1. orthorhombic V3TiGe2Si6 (C222, no. 21), spin-orbit: if heavy: anisotropic Eliashberg theory in r2SCAN anisotropic Migdal–Eliashberg critical temperature T_c (r²SCAN, SOC-corrected where applicable) 0.0 K
2. Co2Fe4TeSe5 (Pmm2): r²SCAN ρ 5.25 g/cm³, E_hull (compound itself excluded from the hull) 32 meV per atom, cohesion energy 3.91 eV per atom
3. cubic NbCa4Li3Si4 (P-43m, no. 215): r²SCAN ΔE_f -0.27 eV per atom
4. Tl2AgICl2 (Cmmm): r²SCAN cell volume per atom 30.2 Å³/atom
5. orthorhombic BaTl4S7 (Pmn2_1, no. 31): HSE theoretical E_g (direct) 1.63 eV, bandgap calculated with spin–orbit coupling (SOC) 1.62 eV
6. hexagonal silicon sesquioxide (P-62c, no. 190): r²SCAN optical dielectric constant 2.64, lowest Γ-point optical vibrational wavenumber -21 cm^-1, highest zone-centre vibrational frequency including the LO shift 1208 cm^-1
7. orthorhombic Ga2NiCu5S8 (Imm2, no. 44): r²SCAN K_0 86 GPa
8. Cu3In2AlO6 (C2/m): r²SCAN cell volume per atom 12.3 Å³/atom
9. HfN (P63/mmc), spin-orbit: if heavy: Ziman's formula (on r2SCAN's electron-phonon coupling, with PBEsol's spin-orbit correction) d ln ρ_e-ph/dT at room temperature (r2SCAN, SOC-corrected where applicable) 0.437 % per K
10. V3AlH (P42/mnm), (001) surface: r²SCAN surface formation energy 2.25 J/m^2
11. orthorhombic germanium telluride: r2SCAN+rVV10 ΔE_f -0.02 eV per atom; vs measured: GeTe (R3m): formation enthalpy = -0.174 eV/atom
12. As2SeS2 (P21/c): r2SCAN+rVV10 modulus of elasticity in shear 15 GPa, Young's modulus 37 GPa